Calculated properties

| Compound | Case | Method | Remark | Result |
|---|---|---|---|---|
| a-MoO<sub>3</sub> surface (4.1 OH nm⁻²) representing the native oxide of molybdenum | reaction O-H* + HfCp2Me2 → O-Hf(C5H5)2Me* + CH4 (HfCp2Me2 = bis(cyclopentadienyl)dimethylhafnium), 1.46 nm² cell, gas at 10 Pa | transition-state theory on r2SCAN+rVV10 | this method missed its lab check on sticking probabilities; an upper limit; from a constrained structure, not a true saddle; one patch of a glass that a learned potential made; with estimated vibrations | log10(ν / s⁻¹) of the reaction out of the adsorbed state at 250 °C 12.3; lg(k/s⁻¹) for the reaction starting from the adsorbed state, 250 °C 5.7 |
| amorphous HfO<sub>2</sub> film surface with an areal OH density of 6.7/nm² | reaction [C4H9O3P]H* + MoO2Cl2 → [C4H9O3P]MoOCl2(OH)* at a full inhibitor layer of butylphosphonic acid (bound by BuPO3H2 + OH* → PC4H10O3* + H2O; 3.3 per nm²), less one molecule per cell,, 1.19 nm² cell, gas at 10 Pa | transition-state theory on r2SCAN+rVV10 | not checked against measurements; one patch of a glass that a learned potential made; with estimated vibrations | log10(ν / s⁻¹) of the reaction out of the adsorbed state at 400 °C 13.2; lg(k/s⁻¹) for the reaction starting from the adsorbed state, 400 °C 2.7 |
| amorphous Ta<sub>2</sub>O<sub>5</sub> film surface with an areal OH density of 4.7/nm² | reaction [C6H5N]H* + Ru(EtCp)2 → [C6H5N]Ru(EtCp)* + EtCpH (Ru(EtCp)2 = bis(ethylcyclopentadienyl)ruthenium) at a full inhibitor layer of aniline (bound by aniline + OH* → C6H6N* + H2O; 3.9 per nm²), less one molecule per cell,, 1.27 nm² cell, gas at 10 Pa | transition-state theory on r2SCAN+rVV10 | not checked against measurements; crowded by its periodic images; one patch of a glass that a learned potential made; the slab has a lower form; with estimated vibrations | log10(ν / s⁻¹) of the reaction out of the adsorbed state at 250 °C 12.0; lg(k/s⁻¹) for the reaction starting from the adsorbed state, 250 °C -13.4 |
| clean (0001) facet of Ru | reaction CoCp(CO)2 → Co(C5H5)(CO)* + CO* (CoCp(CO)2 = dicarbonyl(cyclopentadienyl)cobalt) at a full inhibitor layer of acetylacetone (enol) (bound by Hacac → C5H7O2* + ½ H2; 2.5 per nm²), 1.57 nm² cell, gas at 10 Pa | transition-state theory on r2SCAN+rVV10 | not checked against measurements; from a constrained structure, not a true saddle; the inhibitors move aside, over an unknown barrier; the top may be a constrained point on the way into the layer; with estimated vibrations | log10(ν / s⁻¹) of the reaction out of the adsorbed state at 250 °C 12.0; lg(k/s⁻¹) for the reaction starting from the adsorbed state, 250 °C 3.4 |
| clean (111) facet of Cu | reaction [C4H9S]* + Hf(OiPr)4 → OiPr* + [C4H9S]Hf(OiPr)3* (Hf(OiPr)4 = tetraisopropoxohafnium) at a full inhibitor layer of butanethiol (bound by BuSH → C4H9S* + ½ H2; 6.1 per nm²), 1.48 nm² cell, gas at 10 Pa | transition-state theory on r2SCAN+rVV10 | not checked against measurements; a higher saddle may lie on the way; a surface atom is drawn up, over an unknown barrier; an inhibitor lifts off the surface, over an unknown barrier; an unconfirmed saddle; with estimated vibrations | log10(ν / s⁻¹) of the reaction out of the adsorbed state at 250 °C 11.9; lg(k/s⁻¹) for the reaction starting from the adsorbed state, 250 °C -18.6 |
| amorphous Si<sub>3</sub>N<sub>4</sub> with 4.3×10¹⁴ cm⁻² NH<sub>2</sub> and 4.3×10¹⁴ cm⁻² NH | reaction [C5H7O2]* + HfCp(OMe)3 → OMe* + [C5H7O2]Hf(C5H5)(OMe)2 (HfCp(OMe)3 = (cyclopentadienyl)trimethoxohafnium) at a full inhibitor layer of acetylacetone (enol) (bound by Hacac + NH2* → C5H7O2* + NH3; 3.4 per nm²), less one molecule per cell,, 1.16 nm² cell, gas at 10 Pa | transition-state theory on r2SCAN+rVV10 | not checked against measurements; an unconfirmed saddle; its edge-sharing tetrahedra may be unusually reactive; one patch of a glass that a learned potential made; the slab has a lower form; with estimated vibrations | log10(ν / s⁻¹) of the reaction out of the adsorbed state at 250 °C 13.1; lg(k/s⁻¹) for the reaction starting from the adsorbed state, 250 °C -13.4 |
| clean (110) facet of W | reaction HfCp2Me2 → Hf(C5H5)2Me* + Me* (HfCp2Me2 = bis(cyclopentadienyl)dimethylhafnium) at a full inhibitor layer of butylphosphonic acid (bound by BuPO3H2 → PC4H10O3* + ½ H2; 5.4 per nm²), 1.48 nm² cell, gas at 10 Pa | transition-state theory on r2SCAN+rVV10 | not checked against measurements; a surface atom is drawn up, over an unknown barrier; from a constrained structure, not a true saddle; its electronic state is in doubt; the inhibitors move aside, over an unknown barrier; with estimated vibrations | log10(ν / s⁻¹) of the reaction out of the adsorbed state at 250 °C 10.0; lg(k/s⁻¹) for the reaction starting from the adsorbed state, 250 °C -100.5 |
| bare C54-TiSi2(001) | reaction HfCpCl3 → HfCl3* + C5H5* (HfCpCl3 = trichloro(cyclopentadienyl)hafnium), 1.57 nm² cell, gas at 10 Pa | transition-state theory on r2SCAN+rVV10 | this method missed its lab check on sticking probabilities; a higher saddle may lie on the way; includes a rearrangement of the surface; other bonds change too; the slab has a lower form; with estimated vibrations | log10(ν / s⁻¹) of the reaction out of the adsorbed state at 250 °C 13.7; lg(k/s⁻¹) for the reaction starting from the adsorbed state, 250 °C 8.3 |